orthorhombic CuCd2GaS4 (Pmn21)
functional: M11
calculated E_g: 6.88 eV

orthorhombic TaIr2Co (Amm2)
functional: MACE-MPA-0 (machine-learned potential)
lowest zone-center optical phonon frequency (negative if imaginary): 85.57 1/cm